Computed values

The reaction O-H* + MoO2Cl2 → O-MoO2Cl* + HCl at a full inhibitor layer of (dimethylamino)trimethylsilane (bound by SiMe3(NMe2) + H* → SiC3H9* + C2H7N; 2.5 per nm²), less one molecule per cell, on α-cristobalite SiO2(101) with 4.9 single silanols per nm² (1.63 nm² cell, gas at 10 Pa) was studied in transition-state theory on r2SCAN+rVV10 (remark: not checked against measurements; with estimated vibrations), where its log10 of the net rate per site in s⁻¹, ignoring competing reactions (250 °C) equals -1.4, its log10 of the net rate per site in s⁻¹, ignoring competing reactions (400 °C) equals -1.3 and its log10 of the net rate per site in s⁻¹, ignoring competing reactions (550 °C) equals -1.2.